Simulation summary

Crystal & Theory & Minimum adsorbate–surface Al–Ir distance [Å] & Shortest aluminum-aluminum bond from adsorbate to surface [Å] & Minimum adsorbate–surface C–Ir distance [Å] & Minimum adsorbate–surface C–Al distance [Å] & Minimum adsorbate–surface I–Ir distance [Å] & Largest C-C bond length inside the adsorbate [Å] \\
\hline
Al(EtCp)I2 adsorbed on Al/Ir-terminated IrAl(110) & rev-vdW-DF2 & 2.44 & 2.70 & 2.20 & 2.38 & 2.78 & 1.53 \\